Simulation summary

Na2CuFeO4 in P2/m
functional: r²SCAN+U
mass density: 4.61 g/cm³
formation energy ΔE_cp relative to the most competing phases: 30 meV per atom

CdPb2Bi2 in I4/mmm
functional: r²SCAN+rVV10
mass density: 8.74 g/cm³
formation energy ΔE_cp relative to the most competing phases: 221 meV per atom
atomization energy per atom: 2.30 eV/atom
DOS at the Fermi level: 0.36 per eV per atom